Computed values

Task: estimate the Ziman's formula (on r2SCAN's electron-phonon coupling, with PBEsol's spin-orbit correction) result for Na3In2Sn (P21/m, no. 11).
Answer: d ln ρ_e-ph/dT at T = 300 K (r2SCAN, SOC-corrected where applicable) 0.343 % per K

Task: estimate the Ziman's formula (on r2SCAN's electron-phonon coupling, with PBEsol's spin-orbit correction) result for Y3Sb2Te (I4/mmm, no. 139).
Answer: d ln ρ_e-ph/dT at T = 300 K (r2SCAN, SOC-corrected where applicable) 0.353 % per K